Calculated properties

| Compound | Symmetry | Method | Remark | Result |
|---|---|---|---|---|
| SnNi4SiO8 | F-43m | SevenNet-l3i5 (machine-learned potential) | - | volume 10.5 Å³ per atom |
| Cs3KLi2P2 | Pm | vdW-DF | doubtful | hole mass (harmonic mean over directions) 2.159 m_e |
| SnSr3Li4SiN6 | Cm | PBEsol | - | mean electron effective mass 0.33 electron masses |
| Al2ZnCu3 | P4/mmm | PBEsol | - | resistivity times mean free path, ρλ (along c) 13.74 10⁻¹⁶ Ω m² |